{"compound": "Y4CTe2", "space_group": "C2/m, no. 12", "method": "r2SCAN+rVV10", "remark": "metallic, and in good metals electrons carry most of the heat", "Pugh ratio (K/G)": 1.56, "longitudinal wave speed cL [km/s]": 4.62, "sound velocity vT (shear mode) [km/s]": 2.72, "average sound velocity [km/s]": 3.01, "Debye temp. [K]": 307, "minimal lattice thermal conductivity (k_min) [W/(m·K)]": 0.66}
{"compound": "ScFe6Al6", "space_group": "Immm, no. 71", "method": "r2SCAN", "remark": "metallic, and in good metals electrons carry most of the heat", "Pugh ratio (K/G)": 1.44, "longitudinal wave speed cL [km/s]": 6.99, "sound velocity vT (shear mode) [km/s]": 4.20, "average sound velocity [km/s]": 4.65, "Debye temp. [K]": 578, "minimal lattice thermal conductivity (k_min) [W/(m·K)]": 1.5}
{"compound": "Mn6AlP4", "space_group": "P-6m2, no. 187", "method": "r2SCAN", "remark": "metallic, and in good metals electrons carry most of the heat", "Pugh ratio (K/G)": 1.59, "longitudinal wave speed cL [km/s]": 6.02, "sound velocity vT (shear mode) [km/s]": 3.52, "average sound velocity [km/s]": 3.91, "Debye temp. [K]": 500, "minimal lattice thermal conductivity (k_min) [W/(m·K)]": 1.3}
{"compound": "La2CuPtO6", "space_group": "P2_1/m, no. 11", "method": "r2SCAN", "Pugh ratio (K/G)": 2.54, "longitudinal wave speed cL [km/s]": 5.39, "sound velocity vT (shear mode) [km/s]": 2.74, "average sound velocity [km/s]": 3.07, "Debye temp. [K]": 393, "minimal lattice thermal conductivity (k_min) [W/(m·K)]": 1.1}
{"compound": "Ca2YMgS4", "space_group": "P2/m, no. 10", "method": "r2SCAN", "remark": "metallic, and in good metals electrons carry most of the heat", "Pugh ratio (K/G)": 1.54, "longitudinal wave speed cL [km/s]": 6.61, "sound velocity vT (shear mode) [km/s]": 3.90, "average sound velocity [km/s]": 4.32, "Debye temp. [K]": 465, "minimal lattice thermal conductivity (k_min) [W/(m·K)]": 1.0}
{"compound": "Sr2RhAs", "space_group": "Amm2, no. 38", "method": "r2SCAN+rVV10", "remark": "metallic, and in good metals electrons carry most of the heat", "Pugh ratio (K/G)": 2.52, "longitudinal wave speed cL [km/s]": 3.66, "sound velocity vT (shear mode) [km/s]": 1.86, "average sound velocity [km/s]": 2.09, "Debye temp. [K]": 208, "minimal lattice thermal conductivity (k_min) [W/(m·K)]": 0.46}
{"compound": "Sc2PtZn", "space_group": "Fm-3m, no. 225", "method": "r2SCAN", "remark": "metallic, and in good metals electrons carry most of the heat", "Pugh ratio (K/G)": 2.34, "longitudinal wave speed cL [km/s]": 4.75, "sound velocity vT (shear mode) [km/s]": 2.48, "average sound velocity [km/s]": 2.77, "Debye temp. [K]": 315, "minimal lattice thermal conductivity (k_min) [W/(m·K)]": 0.79}
{"compound": "VCr5Ir6", "space_group": "Immm, no. 71", "method": "r2SCAN", "remark": "metallic, and in good metals electrons carry most of the heat", "Pugh ratio (K/G)": 1.78, "longitudinal wave speed cL [km/s]": 5.31, "sound velocity vT (shear mode) [km/s]": 3.01, "average sound velocity [km/s]": 3.35, "Debye temp. [K]": 417, "minimal lattice thermal conductivity (k_min) [W/(m·K)]": 1.1}
{"compound": "SrLaMo2O8", "space_group": "I-4", "method": "r2SCAN+U", "Pugh ratio (K/G)": 2.55, "longitudinal wave speed cL [km/s]": 5.22, "sound velocity vT (shear mode) [km/s]": 2.65, "average sound velocity [km/s]": 2.97, "Debye temp. [K]": 364, "minimal lattice thermal conductivity (k_min) [W/(m·K)]": 0.99}
{"compound": "BaCuScTe2Se", "space_group": "Cmcm, no. 63", "method": "r2SCAN+rVV10", "Pugh ratio (K/G)": 1.64, "longitudinal wave speed cL [km/s]": 3.94, "sound velocity vT (shear mode) [km/s]": 2.28, "average sound velocity [km/s]": 2.53, "Debye temp. [K]": 251, "minimal lattice thermal conductivity (k_min) [W/(m·K)]": 0.53}
{"compound": "Cs2NaMnF6", "space_group": "C2/m, no. 12", "method": "r2SCAN+U", "Pugh ratio (K/G)": 2.06, "longitudinal wave speed cL [km/s]": 3.75, "sound velocity vT (shear mode) [km/s]": 2.03, "average sound velocity [km/s]": 2.27, "Debye temp. [K]": 262, "minimal lattice thermal conductivity (k_min) [W/(m·K)]": 0.65}
{"compound": "HfRh6In5", "space_group": "Cmmm", "method": "r2SCAN", "remark": "metallic, and in good metals electrons carry most of the heat", "Pugh ratio (K/G)": 2.54, "longitudinal wave speed cL [km/s]": 4.83, "sound velocity vT (shear mode) [km/s]": 2.45, "average sound velocity [km/s]": 2.75, "Debye temp. [K]": 321, "minimal lattice thermal conductivity (k_min) [W/(m·K)]": 0.83}
{"compound": "La2CoAgZn", "space_group": "P4/mmm, no. 123", "method": "r2SCAN", "remark": "metallic, and in good metals electrons carry most of the heat", "Pugh ratio (K/G)": 2.43, "longitudinal wave speed cL [km/s]": 3.60, "sound velocity vT (shear mode) [km/s]": 1.86, "average sound velocity [km/s]": 2.08, "Debye temp. [K]": 212, "minimal lattice thermal conductivity (k_min) [W/(m·K)]": 0.48}
{"compound": "Ca4LaO(BO3)3", "space_group": "Cm, no. 8", "method": "r2SCAN", "Pugh ratio (K/G)": 2.48, "longitudinal wave speed cL [km/s]": 6.70, "sound velocity vT (shear mode) [km/s]": 3.43, "average sound velocity [km/s]": 3.84, "Debye temp. [K]": 487, "minimal lattice thermal conductivity (k_min) [W/(m·K)]": 1.4}
{"compound": "Ga2(SeO4)3", "space_group": "R-3", "method": "r2SCAN", "Pugh ratio (K/G)": 1.71, "longitudinal wave speed cL [km/s]": 5.03, "sound velocity vT (shear mode) [km/s]": 2.88, "average sound velocity [km/s]": 3.20, "Debye temp. [K]": 399, "minimal lattice thermal conductivity (k_min) [W/(m·K)]": 1.1}
{"compound": "cubic TiP2O7", "space_group": "Pa-3, no. 205", "method": "r2SCAN", "Pugh ratio (K/G)": 2.33, "longitudinal wave speed cL [km/s]": 8.82, "sound velocity vT (shear mode) [km/s]": 4.61, "average sound velocity [km/s]": 5.16, "Debye temp. [K]": 645, "minimal lattice thermal conductivity (k_min) [W/(m·K)]": 1.8}
{"compound": "TiNb3O6", "space_group": "R-3, no. 148", "method": "r2SCAN+U", "Pugh ratio (K/G)": 2.07, "longitudinal wave speed cL [km/s]": 7.09, "sound velocity vT (shear mode) [km/s]": 3.84, "average sound velocity [km/s]": 4.29, "Debye temp. [K]": 541, "minimal lattice thermal conductivity (k_min) [W/(m·K)]": 1.5}
{"compound": "NbRu3P2", "space_group": "Pmc2_1, no. 26", "method": "r2SCAN", "remark": "metallic, and in good metals electrons carry most of the heat", "Pugh ratio (K/G)": 2.57, "longitudinal wave speed cL [km/s]": 6.52, "sound velocity vT (shear mode) [km/s]": 3.30, "average sound velocity [km/s]": 3.70, "Debye temp. [K]": 461, "minimal lattice thermal conductivity (k_min) [W/(m·K)]": 1.3}
{"compound": "Ca2LaSbN", "space_group": "P4/mmm, no. 123", "method": "r2SCAN", "remark": "metallic, and in good metals electrons carry most of the heat", "Pugh ratio (K/G)": 1.50, "longitudinal wave speed cL [km/s]": 5.13, "sound velocity vT (shear mode) [km/s]": 3.05, "average sound velocity [km/s]": 3.37, "Debye temp. [K]": 348, "minimal lattice thermal conductivity (k_min) [W/(m·K)]": 0.75}
{"compound": "Nb2Zn3Al", "space_group": "R-3m", "method": "r2SCAN", "remark": "metallic, and in good metals electrons carry most of the heat", "Pugh ratio (K/G)": 1.45, "longitudinal wave speed cL [km/s]": 6.29, "sound velocity vT (shear mode) [km/s]": 3.77, "average sound velocity [km/s]": 4.17, "Debye temp. [K]": 504, "minimal lattice thermal conductivity (k_min) [W/(m·K)]": 1.3}
{"compound": "FeAsO2Cl", "space_group": "P2_1/m, no. 11", "method": "r2SCAN+U", "Pugh ratio (K/G)": 3.43, "longitudinal wave speed cL [km/s]": 4.71, "sound velocity vT (shear mode) [km/s]": 2.16, "average sound velocity [km/s]": 2.43, "Debye temp. [K]": 293, "minimal lattice thermal conductivity (k_min) [W/(m·K)]": 0.82}
{"compound": "InGa7As8", "space_group": "F-43m", "method": "r2SCAN", "Pugh ratio (K/G)": 1.59, "longitudinal wave speed cL [km/s]": 4.91, "sound velocity vT (shear mode) [km/s]": 2.88, "average sound velocity [km/s]": 3.19, "Debye temp. [K]": 332, "minimal lattice thermal conductivity (k_min) [W/(m·K)]": 0.72}
{"compound": "Y2CoPtAl4", "space_group": "Amm2, no. 38", "method": "r2SCAN", "remark": "metallic, and in good metals electrons carry most of the heat", "Pugh ratio (K/G)": 1.82, "longitudinal wave speed cL [km/s]": 5.35, "sound velocity vT (shear mode) [km/s]": 3.01, "average sound velocity [km/s]": 3.35, "Debye temp. [K]": 377, "minimal lattice thermal conductivity (k_min) [W/(m·K)]": 0.90}
{"compound": "C8H8CuN2O6", "space_group": "P2_1/c, no. 14", "method": "r2SCAN+rVV10", "Pugh ratio (K/G)": 1.40, "longitudinal wave speed cL [km/s]": 3.83, "sound velocity vT (shear mode) [km/s]": 2.32, "average sound velocity [km/s]": 2.56, "Debye temp. [K]": 357, "minimal lattice thermal conductivity (k_min) [W/(m·K)]": 1.0}